gaseous Sn(tBu)(NMe2)2, name: (tert-butyl)bis(dimethylamido)tin by ωB97X-D3(BJ) -> zero-point energy 7.768 eV
atomic F adsorbed on bare Ti(0001), coverage 0.84 per nm² by r2SCAN+rVV10 (remark: the slab's magnetism is unchecked; the slab's magnetism is probably much exaggerated) -> work function change on adsorption -0.03 eV, magnitude of the adsorbate's Hirshfeld spin moment 0.07 μB
low-density a-InGaZnO4 model with ρ = 5.53 g·cm⁻³, Zn atom (bonded to 4 O; 3.34 Å from the defect) at an O vacancy holding one H (charge -1; as H on metal; the missing O was bonded to 1 In, 1 Ga and 1 Zn; nearest metals Zn at 1.8 Å, In at 2.4 Å, Ga at 2.8 Å, In at 2.9 Å and Zn at 3.0 Å) by r2SCAN (remark: not checked against measurements; a learned potential made the glass; metals trap two of the electrons, and in HSE06 such forms are almost never as stable as charge +1; includes a lasting rearrangement of the glass; without the cell's charged background, about 0.2 eV higher per unit of positive charge; with the core hole its sign may differ) -> initial-state Zn 1s binding-energy shift (relative to its element's mean in the defect-free film) 0.12 eV, initial-state Zn 1s binding-energy shift (relative to the same atom without the defect) 0.04 eV
free-standing (001) slab of polar orthorhombic (Pca21) HfO2 with 8 cation layers, polar axis c, with 2 H2O taken up on each face per 26 Å² cell, faces named by its polarization as cut by HSE06 on r2SCAN+rVV10 geometries (remark: the same calculation in r2SCAN+rVV10 missed its lab check; the film left that phase as it relaxed, and what it became depends on the search; rough, as the bare film leaves this phase) -> energy change from the bare film (per H2O taken up, negative if favorable) -1.217 eV
gaseous HfCp(NMe2), name: (cyclopentadienyl)(dimethylamido)hafnium by PBE0-D3(BJ)//ωB97X-D3(BJ) -> electronic energy of the triplet relative to the singlet 0.05 eV
NH2/NH-terminated β-Si3N4(0001) (6.0 NH2/nm², 6.0 NH/nm²), etch step (*N)2(*NH)SnF + HF(g) + H2O(g) → (*N)2SnF2···*NH2 + H2O(g) (HF adding across the Sn-N back bond (to *NH), with H2O as the proton's relay; Sn in place of the reacting Si atom), 1.50 nm² cell by HSE06-D3(BJ)//r2SCAN+rVV10 -> lowest unoccupied level of the slab (after the step, with any gaseous product gone, relative to vacuum) -0.89 eV
diamond cubic elemental silicon [Fd-3m], substitutional copper (Cu_Si), charge -2, spin 1/2, about Cs symmetry, nucleus: Si with 1 Cu at 2.31 Å and 3 Si at 2.34 to 2.37 Å, with the most spin by PBEsol on HSE06 geometries -> net spin on the atom (in its Voronoi cell) 0.174 electrons
gas-phase reaction GaMe2(OSiMe3) → GaMe2 + OSiMe3 by a collision-limit estimate on PBE0-D3(BJ) (remark: not checked against measurements) -> log10 of an upper bound on the high-pressure rate constant in s⁻¹ (200 °C) -31.3, log10 of an upper bound on the high-pressure rate constant in s⁻¹ (300 °C) -22.5, log10 of an upper bound on the high-pressure rate constant in s⁻¹ (400 °C) -16.3
hafnium(IV) silicate [I41/amd], aluminum substitutional on silicon (Al_Si) by r2SCAN with HSE06 band edges + a polaron self-interaction correction (remark: this method missed its lab check on levels) -> zero phonon line (electron capture at charge 0) 6.08 eV, relaxation energy (electron capture at charge 0) 1.23 eV, mean phonon energy (electron capture at charge 0) 61 meV, lower bound on the Huang Rhys factor (electron capture at charge 0) 20.2, classical barrier to nonradiative capture (electron capture at charge 0) 4.76 eV, emission width at 300 K (electron capture at charge 0) 0.71 eV
Mo substituting for one Si atom in the outermost atomic layer of Si-terminated IrSi(011), axes b < a < c by rev-vdW-DF2 (remark: this method missed its lab check on pure metals) -> substitution energy (Mo taken from solid Mo, Si returned to solid Si) 2.66 eV
an isolated pair of neutral P and Fe atoms, lowest electronic state found, spin-unrestricted by scalar-relativistic r2SCAN -> net number of unpaired spins (1.8 Å apart) 5, net number of unpaired spins (2 Å apart) 5
Ge(110):H, reaction SiH3(g) + H* → SiH4(g) (abstraction by a radical) at a surface Ge atom, 1.36 nm² cell by HSE06-D3(BJ)//r2SCAN+rVV10 with a CCSD(T) cluster correction (remark: not checked against measurements) -> reaction energy (from the separated reactants to the separated products) -0.87 eV, reaction energy (from the separated reactants to the adsorbed products, before desorption) -1.06 eV, desorption energy of the gaseous product 0.19 eV